According to a mean-field microkinetic model on RPBE//rev-vdW-DF2 (worse than guessing on published processes), Ir thermal ALD on Ir(211) with CpIr(cod) as precursor and NH₃ as co-reactant (doses: 10 Pa for 2 s then 100 Pa for 10 s, with 5 s purges, cod: 1,5-cyclooctadiene) (remark: this model missed its lab check; every site acts as a step edge in the model; the model has no sink for the precursor's carbon, so any that stays limits growth; no growth of Ir, with solid C favoured; that may be false, as this functional puts deposition too far uphill) has a net growth per cycle (GPC) of Ir at 100 °C of 0.00 atoms/nm².